{"compound": "zinc blende Ge0.5Si0.5", "system": "Fe_Ge center, in the growth that favours it most", "method": "r2SCAN with HSE06 band edges", "remark": "further charges may be stable", "formation energy (charge 0, Fermi level at VBM) [eV]": 3.12, "formation energy (charge -1, Fermi level at VBM) [eV]": 3.60, "formation energy (charge -2, Fermi level at VBM) [eV]": 4.60, "formation energy (charge -3, Fermi level at VBM) [eV]": 6.08}
{"compound": "rhombohedral Cs1 Nd1 Te2", "space_group": "R-3m, No. 166", "system": "(10-14) facet, top layer Te, then CsNd", "method": "r2SCAN+rVV10", "specific surface energy [J m⁻²]": 0.36}
{"compound": "trigonal As2 Ba1 Pd2 Y1", "space_group": "P-3m1, No. 164", "system": "(10-10) facet, top layer PdAs, then BaY", "method": "r2SCAN", "WF [eV]": 4.07}
{"compound": "tetragonal Ag1 Cu1 Si1 Te4 Zn1", "space_group": "I-4, No. 82", "system": "Li_Zn center", "method": "r2SCAN+rVV10 with HSE06 band edges", "E(0/−1) - E_VBM [eV]": 0.04, "E_CBM - E(0/−1) [eV]": 0.94}
{"compound": "rhombohedral Mg1 S1 Se1 Zn1", "space_group": "R3m, No. 160", "system": "Va_Zn center", "method": "r2SCAN with HSE06 band edges", "remark": "further charges may be stable", "luminescence band width at room temperature for capture of an electron by the defect with charge -1 [eV]": 0.37}
{"compound": "beta-HgS", "space_group": "F-43m, No. 216", "system": "(110) facet, top layer a half layer of HgS, then HgS", "method": "r2SCAN+rVV10", "tensile surface stress τ averaged over in-plane directions [N/m]": 0.4}
{"compound": "triclinic Ag2 Ga1 S4 Y1", "space_group": "P1, No. 1", "system": "Mg_Y center, site 1a at 0.38 0.59 0.97, in the growth that favours it most", "method": "r2SCAN with HSE06 band edges", "formation energy (charge +1, Fermi level at VBM) [eV]": 0.47, "formation energy (charge 0, Fermi level at VBM) [eV]": 0.52, "formation energy (charge -1, Fermi level at VBM) [eV]": 1.02}
{"compound": "cubic O2 Po1", "space_group": "Fm-3m, No. 225", "system": "Ta_Po center", "method": "HSE06", "E(+1/0) - E_VBM [eV]": 2.58, "E_CBM - E(+1/0) [eV]": 0.00}
{"compound": "monoclinic Ga2S3", "system": "S_Ga center, site 4a at 0 0.07 0", "method": "DD-RSH-CAM", "E(+3/+2) - E_VBM [eV]": 0.43, "E_CBM - E(+3/+2) [eV]": 3.09, "E(0/−1) - E_VBM [eV]": 1.33, "E_CBM - E(0/−1) [eV]": 2.20, "E(−1/−3) - E_VBM [eV]": 2.45, "E_CBM - E(−1/−3) [eV]": 1.08}
{"compound": "CdSnF6", "space_group": "R-3", "system": "F vacancy", "method": "HSE06", "E(+1/−1) - E_VBM [eV]": 4.93, "E_CBM - E(+1/−1) [eV]": 1.32}
{"compound": "cubic ordered In0.125Ga0.875As", "space_group": "F-43m, No. 216", "system": "Va_Ga⁰ center, site 24g at 0.0 0.25 0.25, Ga-rich", "method": "r2SCAN", "formation energy before relaxation [eV]": 3.91}
{"compound": "CoBi3", "space_group": "P21/c", "system": "(010) surface, ending in Bi over 2 Bi", "method": "r2SCAN+rVV10", "shift of the outer Bi atoms toward the vacuum, relative to the slab midplane [Å]": 0.07}
{"compound": "beta-Zn2P2O7", "space_group": "C2/m, No. 12", "system": "Va_O center, site 8j at 0.22 0.15 0.22", "method": "DD-RSH-CAM", "remark": "further charges may be stable", "E(+2/0) - E_VBM [eV]": 4.81, "E_CBM - E(+2/0) [eV]": 3.44}
{"compound": "monoclinic Bi1 O3 Sc1", "space_group": "C2/m, No. 12", "system": "(100) facet, top layer O, then Bi, from the bulk band edges", "method": "HSE06", "CBM depth below vacuum [eV]": 2.24}
{"compound": "Ca4Ru2O9", "space_group": "P21/c", "system": "(10-1) surface, ending in CaO0.5 (out of Ca3O) over half a plane of O, 3 O, CaRu2, 3 O, O and Ca3O and, on the other side, ending in half a plane of O over Ca2O0.5 (out of Ca3O), O, 3 O, CaRu2, 3 O and O", "method": "r2SCAN", "average surface energy of the two slab faces [J m⁻²]": 1.12, "occupied surface-state energy relative to the VBM [eV]": 0.19, "unoccupied surface-state depth (E_c − E_ss) [eV]": 0.21, "average of the principal surface stresses (mean of both faces, tension positive) [N/m]": 0.1}
{"compound": "wolframite-type MgMoO4", "system": "(110) facet, top layer 2 O, then MgMo, from the bulk band edges", "method": "HSE06", "CBM depth below vacuum [eV]": 5.13}
{"compound": "MgTi0.5Ge0.5O3", "space_group": "R-3, No. 148", "system": "random substitutional alloy", "method": "HSE06", "calculated band gap [eV]": 5.30}
{"compound": "B1 BaSe", "system": "K_Ba center", "method": "r2SCAN+rVV10 with HSE06 band edges", "remark": "further charges may be stable", "no-phonon line energy for electron trapping by the defect in charge state 0 [eV]": 2.45, "lattice reorganization energy λ (e⁻ capture, initial q = 0) [eV]": 0.33, "⟨ħω⟩ (e⁻ capture, initial q = 0) [meV]": 16, "Huang–Rhys factor (lower bound) for electron capture in the 0 charge state": 20.8, "classical electron capture barrier ΔE_b (initial charge 0) [eV]": 3.43, "emission peak energy for radiative electron capture in charge state 0 [eV]": 2.12}
{"compound": "monoclinic Ba1 O4 Ru1", "space_group": "P2_1/c, No. 14", "system": "(011) facet, top layer O, then O and BaRu, from the bulk band edges", "method": "HSE06", "IP [eV]": 6.30}
{"compound": "orthorhombic Cs1 Te3 Tm1 Zn1", "space_group": "Cmcm, No. 63", "system": "Zr_Tm center", "method": "r2SCAN+rVV10 with HSE06 band edges", "free-to-bound emission linewidth at room temperature (hole capture in charge state 0) [eV]": 0.27}
{"compound": "Gd0.667Y2.333GaO6", "space_group": "Cmc2_1, No. 36", "system": "random substitutional alloy", "method": "r2SCAN", "average volume per atom [Å3/atom]": 13.4}
{"compound": "rhombohedral ordered Hg0.25Cd0.75Cl2", "space_group": "R-3m, No. 166", "system": "Va_Cl center, site 18h at 0.16 0.84 0.58, in equilibrium with the phases into which the crystal would decompose", "method": "r2SCAN+rVV10 with HSE06 band edges", "formation energy (charge +1, Fermi level at VBM) [eV]": -0.81, "formation energy (charge 0, Fermi level at VBM) [eV]": 1.89, "formation energy (charge -1, Fermi level at VBM) [eV]": 3.75}
{"compound": "hexagonal H7 Mg3 Mn1", "space_group": "P6_3/mmc, No. 194", "system": "(21-30) facet, top layer a half layer of H, then 2 H (out of Mg2H3), Mg2H (out of Mg2H3), a half layer of H and Mg2Mn2", "method": "r2SCAN", "calculated surface band gap [eV]": 1.69}
{"compound": "tetragonal C1 Ge1 Mn3", "space_group": "I4/mcm, No. 140", "system": "Va_Mn⁰ center, site 4a at 0 0 0.25, Mn-rich", "method": "r2SCAN", "defect formation enthalpy ΔH_f [eV]": 1.62}